DFT results

With HSE06+D3, we obtain for HfZr2S5Te (P1) (+2% biaxial strain in the (001) plane) (remark: doubtful) a mean electron effective mass of 0.71 m_e.
Calculations on Au5PbGe (No. 123) with GGA-PBEsol yield a bulk modulus of 111 GPa.
With HSE, we obtain for Ba4CoAu (No. 12) a lowest optical phonon at the zone centre (negative if imaginary) of 31.51 cm⁻¹.
With HSE, we obtain for SnSb2O6 (No. 15) a computed band gap of 0.33 eV.